First-principles data

HSE06 on r²SCAN geometries predicts that an O atom (bonded to 3 In; 2.84 Å from the defect) at interstitial H (charge -1; as H on metal; nearest metals In at 1.8 Å, In at 1.9 Å, In at 2.6 Å, Zn at 3.2 Å and In at 3.6 Å) in amorphous InGaZnO4 (cooled at 270 K/ps) (remark: such values missed their lab check; a learned potential made the glass; usually not the lowest form at this charge) has a C_Q (e²qQ/h) of ¹⁷O of 4.61 MHz.
ωB97X-D3(BJ) gives the reactant complex of the gas-phase reaction Hf(CH3O)3Cp + SiH3NHSiH3 → Hf(N(SiH3)2)(CH3O)3 + CpH (singlet; second reactant: a molecular model of an imide bridge; surface modeled: silicon nitride) a molar entropy at 298 K and 1 bar referenced to the isolated reactants of -236.3 J/(mol K), a r(O–Si) for the extra bond linking the two reactants of 2.00 angstrom, an O-Si MBO (additional reactant–reactant bond) of 0.45 and a Hirshfeld fragment charge (first reactant) of 0.10 e.
rev-vdW-DF2 gives subsurface interstitial B under the Mo(110) surface (1.8 B atoms/nm², most stable site 2.15 to 4.3 Å deep) a maximum host-atom displacement Δr_max of 0.56 angstrom and a deformation energy E_def of the host lattice of 1.82 eV.
ωB97X-D3(BJ) gives gaseous As(SH)⁺ (doublet, cation of: (sulfanyl)arsenic) a harmonic normal-mode frequency no. 1 of 3 counted from the lowest of 533 cm-1, a harmonic normal-mode frequency no. 2 of 3 counted from the lowest of 756 cm-1 and a harmonic normal-mode frequency no. 3 of 3 counted from the lowest of 2646 cm-1.
ωB97M-V//ωB97X-D3(BJ) predicts that gaseous GeF3(OMe2) (name: (dimethyl ether)trifluorogermanium) (remark: not checked against measurements) has a first adiabatic ionization energy of 7.03 eV.
DFT-PBEsol gives an anatase TiO2 supercell of 8 formula units with 1 Ti replaced by Sc and 1 Li added interstitially (lowest arrangement found, stress-free) (remark: the same calculation in r2SCAN+rVV10 missed its lab check; these methods wrongly put other TiO2 phases below rutile) a relative energy (rutile = 0) of -81.4 meV per formula unit.
r²SCAN-D4//ωB97X-D3(BJ) predicts that the addition reaction MoO2I2 + SiH4 → MoH(O)(SiH3O)I2 in the gas phase (remark: not checked against measurements) has a singlet TS enthalpy relative to isolated reactants (T = 298 K) of 78.9 kJ mol⁻¹.
ωB97M-V//ωB97X-D3(BJ) predicts that gaseous PtOBr⁺ (cation of: bromooxoplatinum) has a lowest-energy spin multiplicity of 3.
DFT (r2SCAN) gives a F–Sn defect pair (F(O)–Sn(Hf)) in monoclinic HfO2 [P2_1/c] (charge -1, on the O site with 3 Hf at 2.04 to 2.14 Å) (remark: such values missed their lab check) an initial-state chemical shift of the oxygen 1s binding energy, referenced to the perfect host, for the atom with the 3rd highest value among 3 distinct kinds located 2.4 Å from the centre of the defect of -0.64 eV, an initial-state O 1s core-level binding energy shift relative to the pristine crystal for an atom 2.4 Å from the defect center (2nd highest value among 3 inequivalent site types at that distance) of -0.40 eV, an oxygen 1s initial-state core-level shift (CLS) in binding energy with respect to the pristine crystal, for the one atom with the highest value among 3 inequivalent types 2.4 Å from the center of the defect of -0.31 eV, an O 1s XPS binding energy shift from the pristine host (initial-state approximation, one atom 2.9 Å away from the defect center) of -0.68 eV, an initial-state O 1s BE shift vs. pristine bulk (one atom at 3.1 Å from the defect center, lower-valued of 2 distinct environments there) of -0.51 eV and an initial-state chemical shift of the oxygen 1s binding energy, referenced to the perfect lattice, for the atom with the higher value of 2 distinct kinds lying 3.1 Å from the centre of the defect of -0.11 eV.
transition-state theory with Eckart tunneling on PBE0-D3(BJ)//ωB97X-D3(BJ) predicts that the gas-phase oxidative addition Ru(C2H5)Cp(CO) + SiH2Cl2 → RuH(SiHCl2)(C2H5)Cp(CO) (remark: the same calculation in ωB97M-V missed its lab check on rates; may be far slower at low pressure) has a log₁₀ of the rate coefficient in cm³ molecule⁻¹ s⁻¹ at 100 °C in the high-pressure limit of -20.3, a log₁₀ of the rate coefficient in cm³ molecule⁻¹ s⁻¹ at 200 °C in the high-pressure limit of -19.2, a log₁₀ of the rate coefficient in cm³ molecule⁻¹ s⁻¹ at 300 °C in the high-pressure limit of -18.5 and a log₁₀ of the rate coefficient in cm³ molecule⁻¹ s⁻¹ at 400 °C in the high-pressure limit of -17.9.
ωB97X-D3(BJ) predicts that gaseous Ti(NEtMe)3⁻ (triplet, anion of: tris(ethylmethylamido)titanium) has a zero-point vibrational energy of 8.894 eV.
ωB97M-V//ωB97X-D3(BJ) predicts that gaseous CoO(OH)2 (name: dihydroxooxocobalt) (remark: spin-contaminated) has a cation relaxation energy (E_rearranged − E_neutral geometry) of -1.28 eV.
ωB97M-V//r²SCAN+rVV10 predicts that thiophene adsorbed on bare Si(100), with buckled dimers (p(2×2)) (coverage 0.85 per nm², intact) (remark: the same calculation in r2SCAN+rVV10 missed its lab check) has an adsorption energy, negative when adsorption is favourable of -2.68 eV.
transition-state theory on optB88-vdW//r²SCAN+rVV10 gives the reaction Hf(NMe2)4 → Hf(NMe2)4* (between the inhibitors; Hf(NMe2)4 = tetrakis(dimethylamido)hafnium) at a full inhibitor layer of 1,2,4-triazole (bound by triazole → C2H3N3*; 3.8 per nm²), less one molecule per cell, on bare Ru(0001) (1.57 nm² cell, gas at 10 Pa) (remark: not checked against measurements; from a constrained structure, not a true saddle; the inhibitors move aside, over an unknown barrier; the product can fall back, so it assumes a further step that takes 1 s; the top may be a constrained point on the way into the layer; with estimated vibrations) a common logarithm of the net per-site reaction rate in s⁻¹ at 150 °C, competition from other reactions ignored of -1.1, a common logarithm of the net per-site reaction rate in s⁻¹ at 250 °C, competition from other reactions ignored of -4.8 and a common logarithm of the net per-site reaction rate in s⁻¹ at 350 °C, competition from other reactions ignored of -7.2.
harmonic transition-state theory on RPBE//rev-vdW-DF2 predicts that the reaction Rh(CH2CHCCH2)(Cp)* → Rh(Cp)* + CH2CHCCH2* on Rh(211) has a log₁₀ of the forward rate constant kf (s⁻¹) at 200 °C of 12.2, a log₁₀ of the forward rate constant kf (s⁻¹) at 300 °C of 12.3, a log₁₀ of the forward rate constant kf (s⁻¹) at 400 °C of 12.4 and a log10 of the reverse rate coefficient in s⁻¹ per surface site at 300 °C, for unit coverages of the reacting species of 11.2.
ωB97M-V/SMD//B3LYP-D4 predicts that Si–O bond cleavage in Si(OH)3-OSi(OH)3 (a cluster model of SiO2) by HF2⁻ in aqueous solution (3 further explicit waters, etchant at 1 mol/L, associative path) (remark: this method missed its lab check) has a ΔGRC relative to isolated reactants (T = 25 °C) of -8.2 kJ mol⁻¹, a Gibbs energy of activation for TS1 measured from the separated reactants (Si-F formation and H transfer, 25 °C) of 38.7 kJ mol⁻¹, a free-energy difference at 25 °C (first intermediate, an adduct, minus separated reactants) of 20.2 kJ mol⁻¹, a ΔG of TS2 vs. separated reactants (H transfer, 25 °C) of 27.2 kJ mol⁻¹, a Gibbs free energy change from the separated reactants to the second intermediate, an adduct, at 25 °C of 26.2 kJ mol⁻¹ and a free energy of the third transition state (Si-O bond breaking) with respect to the isolated reactants at 25 °C of 32.6 kJ mol⁻¹.